DFT results

Within DFT (LDA), tetragonal AlNb2W3 (P4/mmm, tetragonal) is found to have a DOS near E_F (about ±0.2 eV) of 0.723 states/eV per atom.